transition-state theory on r2SCAN+rVV10 gives the reaction SiC4H10* + SiC4H9* + H* → Si2C4H11* + C4H9* at a full inhibitor layer of butylsilane (bound by SiH3(nBu) → SiC4H10* + H2; 6.3 per nm²) on bare Ru(0001) surface (1.57 nm² supercell) (remark: this method missed its lab check on layers' densities and losses; the product can fall back, so it assumes a further step that takes 1 s; the products may lie far above their lowest places; with estimated vibrations) a log10 of the net rate per site in s⁻¹ at 150 °C, ignoring competing reactions of -23.9, a log10 of the net rate per site in s⁻¹ at 250 °C, ignoring competing reactions of -19.3, a log10 of the net rate per site in s⁻¹ at 350 °C, ignoring competing reactions of -16.2 and a log10 of the net rate per site in s⁻¹ at 450 °C, ignoring competing reactions of -14.0.
r2SCAN+rVV10 gives the reaction HfCl4 → HfCl3* + Cl* at a full inhibitor layer of imidazole (bound by imidazole → C3H3N2* + ½ H2; 6.1 per nm²), less one molecule per cell, on bare Cu(111) surface (1.48 nm² supercell) (remark: not checked against measurements) a transition-state energy relative to the separated reactants of 0.52 eV, an activation energy from the adsorbed state of 1.39 eV, a change in transition-state energy on inhibition, inhibited minus uninhibited, most favourable site on each surface of 1.63 eV and an energy of the adsorbed products relative to the separated reactants of 0.30 eV.